First-principles data

PbAl2ZrO6 in Amm2, orthorhombic | SevenNet-l3i5 (machine-learned potential) | volume 11.6 Å³/atom
MgV2O5 in Cmcm, +2.25% shear strain between [001] and [100] | GW (G₀W₀@r2SCAN) | theoretical band gap 3.14 eV
TiCoCu in Cmcm, orthorhombic | vdW-DF-cx | density of states within about 0.2 eV of the Fermi level 0.425 states/eV per atom
C10H8ClN3 in P-1, triclinic | DFT (LDA) | theoretical smallest direct gap 2.523 eV